SnHfGe2 (P-4m2) was studied in PET-OMat-S (machine-learned potential), where its bulk modulus B equals 53 GPa. MgHgSe2 (P-4m2) was studied in CHGNet 0.3.0 (machine-learned potential), where its bulk modulus B equals 41 GPa. Within SevenNet-0 (machine-learned potential), La2ScGaO6 (P-6m2) is found to have a bulk modulus B of 141 GPa. Within DFT-LDA, r-BN (R3m) is found to have a bulk modulus B of 143 GPa. Measurements on BN (R3m) find a bulk modulus of 33.4 GPa (rhombohedral, energy-dispersive XRD).